gaseous FeCl2(CO)3, name: tricarbonyldichloroiron; G0W0@ωB97X-D3(BJ)//ωB97X-D3(BJ) (remark: not checked against measurements; a ground state's spin is unsure); electron binding energy of occupied level 13, numbered downward from the highest with degenerate levels taken together: 13.7 eV; electron binding energy of occupied level 14, numbered downward from the highest with degenerate levels taken together: 14.3 eV; electron binding energy of occupied level 15, numbered downward from the highest with degenerate levels taken together: 15.5 eV; electron binding energy of occupied level 16, numbered downward from the highest with degenerate levels taken together: 16.1 eV; electron binding energy of occupied level 17, numbered downward from the highest with degenerate levels taken together: 16.8 eV; electron binding energy of occupied level 18, numbered downward from the highest with degenerate levels taken together: 17.2 eV
gaseous Mo(iPrCp), name: (isopropylcyclopentadienyl)molybdenum; G0W0@ωB97X-D3(BJ)//ωB97X-D3(BJ) (remark: not checked against measurements); electron binding energy of occupied level 13, numbered downward from the highest with degenerate levels taken together: 13.1 eV; electron binding energy of occupied level 14, numbered downward from the highest with degenerate levels taken together: 13.2 eV; electron binding energy of occupied level 15, numbered downward from the highest with degenerate levels taken together: 13.5 eV; electron binding energy of occupied level 16, numbered downward from the highest with degenerate levels taken together: 14.2 eV; electron binding energy of occupied level 17, numbered downward from the highest with degenerate levels taken together: 14.5 eV; electron binding energy of occupied level 18, numbered downward from the highest with degenerate levels taken together: 15.3 eV
gaseous In(iPr-fmd)2, name: bis(N,N'-diisopropylformamidinato)indium; G0W0@ωB97X-D3(BJ)//ωB97X-D3(BJ) (remark: not checked against measurements); electron binding energy of occupied level 13, numbered downward from the highest with degenerate levels taken together: 13.0 eV; electron binding energy of occupied level 14, numbered downward from the highest with degenerate levels taken together: 13.4 eV; electron binding energy of occupied level 15, numbered downward from the highest with degenerate levels taken together: 13.6 eV; electron binding energy of occupied level 16, numbered downward from the highest with degenerate levels taken together: 14.2 eV; electron binding energy of occupied level 17, numbered downward from the highest with degenerate levels taken together: 14.6 eV; electron binding energy of occupied level 18, numbered downward from the highest with degenerate levels taken together: 15.1 eV
gaseous Re(OH)4, name: tetrahydroxorhenium; G0W0@ωB97X-D3(BJ)//ωB97X-D3(BJ) (remark: not checked against measurements); electron binding energy of occupied level 13, numbered downward from the highest with degenerate levels taken together: 17.7 eV; electron binding energy of occupied level 14, numbered downward from the highest with degenerate levels taken together: 18.6 eV; electron binding energy of occupied level 15, numbered downward from the highest with degenerate levels taken together: 30.7 eV; electron binding energy of occupied level 16, numbered downward from the highest with degenerate levels taken together: 31.3 eV